{"compound": "Zr2Fe3Si", "space_group": "P63/mmc", "method": "DFT-r2SCAN", "maximum atomic magnetic moment μ_max [μB]": 2.23, "μ_0M_s [T]": 0.59, "modulus of the electron spin polarization P(EF) [%]": 31, "lowest energy among non-FM spin configurations, referenced to FM [meV per magnetic atom]": 5}
{"compound": "LiNiF3", "space_group": "R3c", "method": "r²SCAN+U", "maximum atomic magnetic moment μ_max [μB]": 1.74, "μ_0M_s [T]": 0.00, "lowest energy among non-FM spin configurations, referenced to FM [meV per magnetic atom]": -20}
{"compound": "RuCl2F", "space_group": "Immm", "method": "r²SCAN+rVV10", "maximum atomic magnetic moment μ_max [μB]": 0.61, "μ_0M_s [T]": 0.15, "modulus of the electron spin polarization P(EF) [%]": 100, "lowest energy among non-FM spin configurations, referenced to FM [meV per magnetic atom]": 1}
{"compound": "Gd2S3", "space_group": "P-4m2", "method": "DFT-PBE", "maximum atomic magnetic moment μ_max [μB]": 6.91, "μ_0M_s [T]": 0.00, "lowest energy among non-FM spin configurations, referenced to FM [meV per magnetic atom]": -1.4}